- Fe6GaIn (P4/mmm): LDA (VWN) N(E) within ~0.2 eV of E_F 0.499 states/eV per atom, spin polarisation near the Fermi level -45.22 %, maximum atom-resolved spin moment 2.402 Bohr magnetons
- C10H10Br4N2Pt (C2/m), +3% shear strain between [001] and [010]: RS-DDH+SOC calculated smallest valence-to-conduction band gap at the same k-point 2.372 eV
- orthorhombic Ta₂Pd₃Pt₃ (Pmmm, orthorhombic): r²SCAN ΔE_f -0.65 eV/atom
- CaCu3O4 (Cmmm), -1.5% uniaxial strain along [010], other dimensions held: GGA-PBEsol (remark: doubtful) strain energy 3.007 meV/atom, longitudinal stress in uniaxial tension (+) or compression (−) -5.428 GPa
- rhombohedral CaFe₂BiO₆ (R3, rhombohedral), spins ferromagnetic: HSE maximum atom-resolved spin moment 4.015 Bohr magnetons
- orthorhombic Ag₃BrI₂ (Imm2, orthorhombic): GGA-PBEsol cell volume per atom 31.9 Å3/atom
- monoclinic NbPt₂S₄Se₂ (C2/m, monoclinic): r2SCAN+D3(BJ) cell volume per atom 20.3 Å3/atom
- cubic Fe₃In (Fm-3m, cubic): WC N(E) within ~0.2 eV of E_F 1.094 states/eV per atom, ⟨v_F⟩ 2.542 10⁵ m/s, spin polarisation near the Fermi level -56.10 %, maximum atom-resolved spin moment 2.452 Bohr magnetons
- Fe4NiGa2 (R-3m), -1.5% biaxial strain in the (0001) plane: GGA-PBEsol N(E) within ~0.2 eV of E_F 0.423 states/eV per atom, spin polarisation near the Fermi level 18.22 %, maximum atom-resolved spin moment 2.174 Bohr magnetons, avg. in-plane stress (+ = tension) -7.059 GPa
- monoclinic FeCo₂Pt₄Ni (P2/m, monoclinic), -1% biaxial strain in the (100) plane: PBEsol+DMFT largest lasting magnetic moment of any d shell in the paramagnetic regime 2.588 Bohr magnetons, highest instantaneous on-site magnetic moment of the d electrons 2.829 Bohr magnetons
- tetragonal TaPd₂Cu (P4/mmm, tetragonal): r²SCAN cell volume per atom 14.7 Å3/atom
- hexagonal PdCoNi₂Ge₂ (P-6m2, hexagonal): MS-B86bl N(E) within ~0.2 eV of E_F 0.703 states/eV per atom
- Nb6AlSb (Pm-3): r²SCAN mass density 8.165 g/cm^3, mean nearest-neighbour distance 2.638 angstrom, cell length a 5.237 angstrom, average distance from the Sb site to its 12 nearest neighbors 2.945 angstrom
- monoclinic TiPtTe₄ (P2/m, monoclinic): r2SCAN+D3(BJ) mass density 7.771 g/cm^3, mean nearest-neighbour distance 2.719 angstrom, cell length a 6.050 angstrom, unit-cell parameter b 3.943 angstrom, lattice parameter c 6.749 angstrom, interaxial angle β in the conventional cell 90.47 deg
- GeH3Br (Cmc21): HSE06+D3 (remark: doubtful) direction-averaged hole mass m_h (harmonic mean) 1.405 m_0
- monoclinic PdPtB (P2/m, monoclinic): HISS calculated electronic band gap 0.00 eV